crystal  symmetry  case  expt.  functional  remark  result
F6TiY  Fm-3m  -  -  DFT (PBEsol)  -  magnetic moment per atom 0.12 μB per atom
GaRhSr  P4/nmm  (001) biaxial strain, ε = -1.5%  -  OFR2  -  density of states within about 0.2 eV of the Fermi energy 0.349 states/eV per atom; energy relative to the unstrained structure 4.874 meV atom⁻¹; mean in-plane normal stress in the tension-positive convention -1.808 GPa
RbSeTeY  R3m  -  -  mTASK  -  electron effective mass 0.62 mₑ
AuO2Rh  P63/mmc  -  -  DFT (r2SCAN)  doubtful  harmonic average of the effective mass of holes over crystal directions 4.182 mₑ
Mg2SiO4  Fd-3m  -  Mg2SiO4 (forsterite, Pnma): thermal conductivity = 0.034 W/(cm K) (ceramic)  DFT (r2SCAN)  -  lattice thermal conductivity at 300 K, averaged over x, y and z 35.81 W m⁻¹ K⁻¹; Tr(κ_L)/3 at 300 K with zero isotopic mass variance 37.06 W m⁻¹ K⁻¹
Br3IIn2KNa  Pm  -  -  PET-OMAD-S (machine-learned potential)  -  transverse elastic wave velocity in the polycrystal 1.263 km s⁻¹; θ_D^el 129.9 K
AlKTe2  I4/mcm  -  -  PBEsol+D3(BJ)  -  mean atomic volume 28.8 A^3/atom
CsNaSe  P-6m2  -  -  vdW-DF3-opt1  -  lowest optical-branch frequency at the BZ center (negative for an imaginary mode) 58.53 cm-1
AsPTa2  Imm2  -  -  hybrid DFT (HSE06)  -  mean atomic volume 16.4 A^3/atom
AlHSnSr  P3m1  -  -  DSH  -  calculated direct band gap 1.603 eV
Ga2STe  R3m  -  -  HSE06+D3(BJ)  -  mean atomic volume 24.7 A^3/atom
GeSi2  P-3m1  under 1 GPa  -  GFN1-xTB (tight binding)  -  mean atomic volume 22.5 A^3/atom